Computed values

With vdW-DF-cx, we obtain for Lu4CO3 (Cmmm) (-4.5% biaxial strain in the (001) plane) a computed band gap of 0.00 eV.
With r2SCAN+D3(BJ), we obtain for CH$_{8}$N$_{4}$O$_{4}$S (P-1, no. 2) an energy of formation of -0.68 eV per atom.